Calculated properties

Q: What does r2SCAN+rVV10 give for the (311) face of L12 Co3Ti (film 4.3 angstroms in thickness) (remark: doubtful)?
A: The density of states within about 0.2 eV of the Fermi energy is 0.695 states/eV per atom, the spin polarization near the Fermi level is -42.53 % and the maximum site-projected spin moment is 1.874 Bohr magnetons.

Task: estimate the TM result for a (001)-oriented film of Ge3Te4 (≈12 Å thick, Te → Se substitution at the outermost Te sites) (remark: doubtful).
Answer: density of states within about 0.2 eV of the Fermi energy 0.417 states/eV per atom

Task: estimate the DFT (PBEsol) result for a (11-20)-oriented film of Cu2AgRu (≈8 Å thick, Ag → Pt substitution at the outermost Ag sites).
Answer: density of states within about 0.2 eV of the Fermi energy 0.828 states/eV per atom

Task: estimate the HISS+SOC result for monoclinic In2CuSb2 in P2_1/c.
Answer: density of states within about 0.2 eV of the Fermi energy 0.294 states/eV per atom

Q: What does r2SCAN+rVV10 give for the (10-11) face of rhombohedral Ni7W6 in R-3m (film 4.0 angstroms in thickness)?
A: The density of states within about 0.2 eV of the Fermi energy is 1.082 states/eV per atom.

Q: What does DFT (LDA) give for the (110) surface of MgSc3In2 in P4/mmm (7.5 Å film)?
A: The density of states within about 0.2 eV of the Fermi energy is 1.410 states/eV per atom.

Task: estimate the DFT (PBEsol) result for tetragonal Al4Si in I4/m.
Answer: density of states within about 0.2 eV of the Fermi energy 0.395 states/eV per atom

Task: estimate the DFT (PBEsol) result for the (110) face of tetragonal VZr3HfN5 in I4mm (film 4.5 angstroms in thickness) (remark: not the ground state).
Answer: density of states within about 0.2 eV of the Fermi energy 0.585 states/eV per atom, spin polarization near the Fermi level 16.52 % and maximum site-projected spin moment 0.608 Bohr magnetons

Q: What does optB88-vdW give for tetragonal Ni2PtRh in I-4m2?
A: The density of states within about 0.2 eV of the Fermi energy is 1.841 states/eV per atom, the mean Fermi speed is 2.142 10⁵ m/s, the spin polarization near the Fermi level is 1.03 % and the maximum site-projected spin moment is 0.467 Bohr magnetons.

Q: What does DFT (LDA) give for the (010) face of monoclinic ZrHf3C2N2 in C2/m (film 6.5 angstroms in thickness)?
A: The density of states within about 0.2 eV of the Fermi energy is 0.546 states/eV per atom.

Q: What does r2SCAN+SOC give for the (11-20) face of rhombohedral InHf2N in R3m (film 9.6 angstroms in thickness)?
A: The density of states within about 0.2 eV of the Fermi energy is 0.477 states/eV per atom.

Q: What does HSEsol give for the (100) face of orthorhombic ZnPt5Sc2 in Pbam (film 11.1 angstroms in thickness)?
A: The density of states within about 0.2 eV of the Fermi energy is 0.232 states/eV per atom.

Q: What does DFT (PBEsol) give for the (11-20) face of rhombohedral CoIr3 in R-3m (film 6.7 angstroms in thickness)?
A: The density of states within about 0.2 eV of the Fermi energy is 1.386 states/eV per atom, the spin polarization near the Fermi level is -9.73 % and the maximum site-projected spin moment is 1.824 Bohr magnetons.

Task: estimate the DFT (PBEsol) result for the (001) face of monoclinic Al4CuPt in C2/m (film 14.1 angstroms in thickness).
Answer: density of states within about 0.2 eV of the Fermi energy 0.392 states/eV per atom

Q: What does hybrid DFT (HSE06) give for monoclinic Cu4Au3Rh in C2/m?
A: The density of states within about 0.2 eV of the Fermi energy is 0.240 states/eV per atom.

Q: What does hybrid DFT (HSE06) give for the (11-20) face of rhombohedral TaTi3C2N2 in R-3m (film 6.1 angstroms in thickness)?
A: The density of states within about 0.2 eV of the Fermi energy is 0.382 states/eV per atom.

Q: What does DFT (PBEsol) give for the (110) face of orthorhombic Ag2AuPt in Pmm2 (film 9.2 angstroms in thickness) (remark: doubtful)?
A: The density of states within about 0.2 eV of the Fermi energy is 0.390 states/eV per atom.

Task: estimate the vdW-DF3-opt2 result for the (010) face of monoclinic TiZrSiGe in Pm (film 12.9 angstroms in thickness).
Answer: density of states within about 0.2 eV of the Fermi energy 0.501 states/eV per atom

Task: estimate the optB86b-vdW result for BaCaSb in P4/nmm.
Answer: density of states within about 0.2 eV of the Fermi energy 1.664 states/eV per atom

Q: What does DFT (r2SCAN) give for the (10-10) face of hexagonal RuSc6Ge2 in P-62m (film 18.7 angstroms in thickness)?
A: The density of states within about 0.2 eV of the Fermi energy is 0.800 states/eV per atom.

Q: What does DFT (PBEsol) give for TiIrGe in P-6m2?
A: The density of states within about 0.2 eV of the Fermi energy is 0.650 states/eV per atom, the mean Fermi speed is 4.335 10⁵ m/s, the polycrystalline shear modulus in the Voigt-Reuss-Hill approximation is 84.42 GPa, the Hill Young's modulus EH is 223.6 GPa, the C11 is 390.6 GPa and the C12 is 236.7 GPa.

Q: What does hybrid DFT (HSE06) give for the (110) face of tetragonal Mo3Ge2Si4 in I4/mmm (film 9.1 angstroms in thickness)?
A: The density of states within about 0.2 eV of the Fermi energy is 0.311 states/eV per atom.

Q: What does DFT (r2SCAN) give for trigonal Al3CoRu2 in P-3m1?
A: The density of states within about 0.2 eV of the Fermi energy is 0.630 states/eV per atom.

Task: estimate the DFT (PBEsol) result for the (001) face of monoclinic BiFeSc4 in C2/c (film 5.2 angstroms in thickness).
Answer: density of states within about 0.2 eV of the Fermi energy 0.782 states/eV per atom